Within PET-MAD-S 1.6 (machine-learned potential), ordered In0.5Ga0.5Sn in P4/mmm is found to have a V/N of 24.6 Å³/atom.